Calculated properties

* ordered Sn$_{0.75}$Ge$_{0.25}$Se [Pmn2$_1$]: r2SCAN + spin-orbit coupling spin-orbit-induced spin splitting in the valence band 35 meV, SOC-induced conduction-band spin splitting 160 meV
* triclinic Ca$_5$(AsO$_4$)$_3$F apatite: r2SCAN + spin-orbit coupling spin-orbit-induced spin splitting in the valence band 0.00 meV, coefficient α of the SOC-induced valence-band spin splitting 0.00 eV Å, SOC-induced conduction-band spin splitting 0.00 meV, spin-splitting strength α in the conduction band 0.00 eV Å
* TlPbSeCl [R3m]: r2SCAN + spin-orbit coupling spin-orbit-induced spin splitting in the valence band 37 meV, coefficient α of the SOC-induced valence-band spin splitting 0.64 eV Å, SOC-induced conduction-band spin splitting 79 meV, spin-splitting strength α in the conduction band 1.3 eV Å
* Na5P3O10·6H2O [P-1]: r2SCAN + spin-orbit coupling spin-orbit-induced spin splitting in the valence band 0.00 meV, coefficient α of the SOC-induced valence-band spin splitting 0.00 eV Å, SOC-induced conduction-band spin splitting 0.00 meV, spin-splitting strength α in the conduction band 0.00 eV Å